Relaxed structures from a DFT study of these cases:
- perovskite SrTiO3 with 2 Na for Sr and 2 Ta for Ti in 8 formula units; one quasi-random cell, stress-free
- perovskite NaTaO3; stress-free

They can include metastable forms, forms that only their symmetry keeps from distorting, and reference structures, such as a clean host or a free molecule. Many lattices were held, and may come from another functional. Learned potentials proposed many of the starting structures, and made any amorphous part.

A crystal, started in the perovskite structure (NaSr3TaTi3O12), loosely relaxed in PBEsol with the lattice free:
{"group": "C2", "cell": {"a": 11.067, "b": 11.043, "c": 7.783, "beta": 90.08}, "sites": [["Na", "2a", 0, 0.0116, 0], ["Na", "2b", 0, 0.0063, 0.5], ["O", "2a", 0, 0.2572, 0], ["O", "2a", 0, 0.7905, 0], ["O", "2b", 0, 0.2503, 0.5], ["O", "2b", 0, 0.7177, 0.5], ["O", "4c", 0.1215, 0.382, 0.2509], ["O", "4c", 0.1217, 0.6256, 0.7824], ["O", "4c", 0.1244, 0.8785, 0.2898], ["O", "4c", 0.1257, 0.1269, 0.7556], ["O", "4c", 0.1276, 0.6324, 0.2136], ["O", "4c", 0.1285, 0.3755, 0.7436], ["O", "4c", 0.1314, 0.1332, 0.249], ["O", "4c", 0.1324, 0.8713, 0.7181], ["O", "4c", 0.2317, 0.5207, 0.4952], ["O", "4c", 0.2387, 0.9852, 0.0045], ["Sr", "2a", 0, 0.4893, 0], ["Sr", "2b", 0, 0.4859, 0.5], ["Sr", "4c", 0.2393, 0.248, 0.0028], ["Sr", "4c", 0.2399, 0.2481, 0.5019], ["Ta", "4c", 0, 0.7544, 0.7506], ["Ti", "4c", 0.0002, 0.2393, 0.75], ["Ti", "4c", 0.2488, 0.4979, 0.2592], ["Ti", "4c", 0.2491, 0.9962, 0.2417]]}

A crystal, started in the perovskite structure (NaSr3TaTi3O12), relaxed in PBEsol with the lattice free:
{"group": "Cm", "cell": {"a": 11.038, "b": 11.064, "c": 7.795, "beta": 90.09}, "sites": [["Na", "2a", 0.009, 0, 0.0114], ["Na", "2a", 0.014, 0, 0.5164], ["O", "2a", 0.2203, 0.5, 0.0021], ["O", "2a", 0.2525, 0, 0.002], ["O", "2a", 0.2598, 0, 0.502], ["O", "2a", 0.2928, 0.5, 0.5024], ["O", "4b", 0.0235, 0.2684, 0.9994], ["O", "4b", 0.1312, 0.3755, 0.7162], ["O", "4b", 0.1317, 0.3751, 0.2853], ["O", "4b", 0.1325, 0.1286, 0.7479], ["O", "4b", 0.1327, 0.1287, 0.2549], ["O", "4b", 0.3772, 0.3713, 0.7865], ["O", "4b", 0.3779, 0.372, 0.2149], ["O", "4b", 0.3811, 0.1252, 0.2477], ["O", "4b", 0.3813, 0.1247, 0.7555], ["O", "4b", 0.4874, 0.2611, 0.4998], ["Sr", "2a", 0.4887, 0, 0.009], ["Sr", "2a", 0.4919, 0, 0.5066], ["Sr", "4b", 0.2506, 0.2394, 0.5075], ["Sr", "4b", 0.2511, 0.2396, 0.0077], ["Ta", "2a", 0.2567, 0.5, 0.7541], ["Ta", "2a", 0.2576, 0.5, 0.2552], ["Ti", "2a", 0.2423, 0, 0.2577], ["Ti", "2a", 0.2426, 0, 0.7577], ["Ti", "4b", 0.001, 0.2512, 0.7655], ["Ti", "4b", 0.4991, 0.251, 0.2647]]}

A crystal, started in the perovskite structure (NaSr3TaTi3O12), relaxed in r2SCAN+rVV10 with the lattice free:
{"group": "Cm", "cell": {"a": 11.044, "b": 11.073, "c": 7.797, "beta": 90.08}, "sites": [["Na", "2a", 0.0099, 0, 0.0134], ["Na", "2a", 0.0142, 0, 0.5177], ["O", "2a", 0.2213, 0.5, 0.0023], ["O", "2a", 0.2529, 0, 0.002], ["O", "2a", 0.2578, 0, 0.502], ["O", "2a", 0.2923, 0.5, 0.5025], ["O", "4b", 0.0221, 0.268, 0.9994], ["O", "4b", 0.1314, 0.3756, 0.7181], ["O", "4b", 0.1318, 0.1281, 0.749], ["O", "4b", 0.1319, 0.3752, 0.2841], ["O", "4b", 0.132, 0.1281, 0.2535], ["O", "4b", 0.3774, 0.3718, 0.7863], ["O", "4b", 0.378, 0.3724, 0.2154], ["O", "4b", 0.3807, 0.1256, 0.2494], ["O", "4b", 0.3809, 0.1252, 0.7543], ["O", "4b", 0.4886, 0.2621, 0.4997], ["Sr", "2a", 0.4895, 0, 0.0086], ["Sr", "2a", 0.4918, 0, 0.5061], ["Sr", "4b", 0.2509, 0.2397, 0.507], ["Sr", "4b", 0.2513, 0.2401, 0.0071], ["Ta", "2a", 0.2572, 0.5, 0.7542], ["Ta", "2a", 0.2579, 0.5, 0.255], ["Ti", "2a", 0.2422, 0, 0.2573], ["Ti", "2a", 0.2425, 0, 0.7575], ["Ti", "4b", 0.0011, 0.2505, 0.765], ["Ti", "4b", 0.4995, 0.2517, 0.2641]]}

A crystal, started in the perovskite structure (NaSr3TaTi3O12), relaxed in LDA with the lattice free:
{"group": "Cm", "cell": {"a": 10.935, "b": 10.971, "c": 7.704, "beta": 90.05}, "sites": [["Na", "2a", 0.0091, 0, 0.0102], ["Na", "2a", 0.0162, 0, 0.514], ["O", "2a", 0.2176, 0.5, 0.0027], ["O", "2a", 0.2507, 0, 0.003], ["O", "2a", 0.2594, 0, 0.503], ["O", "2a", 0.2976, 0.5, 0.5029], ["O", "4b", 0.0249, 0.2702, 0.0011], ["O", "4b", 0.131, 0.3755, 0.714], ["O", "4b", 0.1316, 0.3752, 0.2893], ["O", "4b", 0.1318, 0.1291, 0.7478], ["O", "4b", 0.1321, 0.1291, 0.2564], ["O", "4b", 0.3772, 0.3708, 0.7911], ["O", "4b", 0.378, 0.3714, 0.2118], ["O", "4b", 0.3803, 0.1246, 0.248], ["O", "4b", 0.3804, 0.1242, 0.757], ["O", "4b", 0.4856, 0.2616, 0.5014], ["Sr", "2a", 0.488, 0, 0.0077], ["Sr", "2a", 0.4916, 0, 0.5058], ["Sr", "4b", 0.2511, 0.2392, 0.5066], ["Sr", "4b", 0.2512, 0.2392, 0.0067], ["Ta", "2a", 0.2572, 0.5, 0.7538], ["Ta", "2a", 0.2579, 0.5, 0.255], ["Ti", "2a", 0.2432, 0, 0.2563], ["Ti", "2a", 0.2435, 0, 0.7563], ["Ti", "4b", 0.0015, 0.2506, 0.7632], ["Ti", "4b", 0.5, 0.2512, 0.2623]]}
